Simulation summary

crystal & case & theory & remark & shortest edge of the pseudocubic cell [Å] & middle edge of the pseudocubic cell [Å] & longest edge of the pseudocubic cell [Å] \\
\hline
magnesium-doped HfO$_{2}$, antipolar orthorhombic phase (Pbca), 6.25% of cation sites doped, 3.12% of oxygen sites vacant as compensation & epitaxially strained to the (111) plane of the polar phase at 0% biaxial strain, in its own lowest-energy orientation, single Hf$_{30}$Mg$_{2}$O$_{62}$ SQS & r2SCAN+rVV10 & not checked against measurements & 5.011 & 5.072 & 5.199 \\
Hf$_{0.5}$Zr$_{0.5}$O$_{2}$ + 6.25 at.% La + 6.25 at.% Ta (cation basis), orthorhombic Pbca, antipolar & epitaxially strained to the (001) plane of the polar phase at 0% biaxial strain, in its own lowest-energy orientation, single Hf$_{14}$Zr$_{14}$La$_{2}$Ta$_{2}$O$_{64}$ SQS & PBEsol & not checked against measurements & 5.045 & 5.072 & 5.263 \\
Ce-substituted Pca2₁ Hf$_{0.5}$Zr$_{0.5}$O$_{2}$, 12.5% of cation sites & epitaxially strained to the (001) plane of the polar phase at -2% biaxial strain, in its own lowest-energy orientation, single Hf$_{14}$Zr$_{14}$Ce$_{4}$O$_{64}$ SQS & r2SCAN & not checked against measurements & 5.003 & 5.199 & 5.329 \\
Ca/Mo co-doped tetragonal ZrO$_{2}$ (P42/nmc) with 6.25% Ca and 6.25% Mo on the cation sites & 0 GPa, Zr$_{28}$Ca$_{2}$Mo$_{2}$O$_{64}$ quasirandom supercell, single configuration & HSE06 & not checked against measurements; the tetragonal cell is distorted, and is tetragonal only on average & 5.095 & 5.128 & 5.202 \\
Sr-doped m-ZrO$_{2}$ (space group P21/c), 3.12 cat.% Sr, with 1.56% compensating and 3.12% uncompensated vacancies on the O sites & 0 GPa, Zr$_{31}$SrO$_{61}$ quasirandom supercell, single configuration & LDA & not checked against measurements & 5.081 & 5.194 & 5.223 \\
monoclinic (P21/c) ZrO2 with Al on 12.5% of the cation sites and compensating vacancies on 3.12% of the O sites, with the dopants clustered on neighbouring sites & stress-free, Zr28Al4O62 cell & LDA & not checked against measurements & 5.058 & 5.110 & 5.226 \\
polar o-phase (Pca21) Hf$_{0.5}$Zr$_{0.5}$O$_{2}$ containing uncompensated O vacancies at a site concentration of 1.56% & epitaxially strained to the (111) plane of the polar phase at +2% biaxial strain, in its own lowest-energy orientation, single Hf$_{16}$Zr$_{16}$O$_{63}$ SQS & LDA & not checked against measurements & 5.038 & 5.039 & 5.241 \\
barium-doped HfO$_{2}$, antipolar orthorhombic phase (Pbca), 6.25% of cation sites doped, 3.12% of oxygen sites vacant as compensation & epitaxially strained to the (111) plane of the polar phase at 0% biaxial strain, in its own lowest-energy orientation, single Hf$_{30}$Ba$_{2}$O$_{62}$ SQS & LDA & not checked against measurements & 4.949 & 5.065 & 5.227 \\
Hf$_{0.5}$Zr$_{0.5}$O$_{2}$ + 6.25 at.% Y + 6.25 at.% Ta (cation basis), orthorhombic Pbca, antipolar & epitaxially strained to the (001) plane of the polar phase at +2% biaxial strain, in its own lowest-energy orientation, single Hf$_{14}$Zr$_{14}$Y$_{2}$Ta$_{2}$O$_{64}$ SQS & LDA & not checked against measurements & 4.896 & 5.107 & 5.306 \\
ZrO$_{2}$ + 3.12 at.% Zn + 3.12 at.% Mo (cation basis), orthorhombic Pbca, antipolar & 0 GPa, Zr$_{30}$ZnMoO$_{64}$ quasirandom supercell, single configuration & LDA & not checked against measurements & 4.977 & 5.025 & 5.198 \\
charge-compensated Ag-doped tetragonal HfO$_{2}$ (P42/nmc) with Ag on 6.25% of cation sites and vacancies on 4.69% of O sites & 0 GPa, Hf$_{30}$Ag$_{2}$O$_{61}$ quasirandom supercell, single configuration & LDA & not checked against measurements; the tetragonal cell is distorted, and is tetragonal only on average & 5.035 & 5.040 & 5.075 \\
tetragonal (P42/nmc) HfO2 with Sr on 3.12% of the cation sites, compensating vacancies on 1.56% of the O sites and uncompensated vacancies on 3.12% of the O sites & stress-free, one quasi-random Hf31SrO61 cell & r2SCAN+rVV10 & not checked against measurements; the tetragonal cell is distorted, and is tetragonal only on average & 5.072 & 5.081 & 5.140 \\